Calculated properties

silicon diphosphate [P63/m, No. 176], initial structure: P63 by MACE-MPA-0+D3(BJ) (machine-learned potential) -> ΔE relative to P63/m 0.00 meV atom⁻¹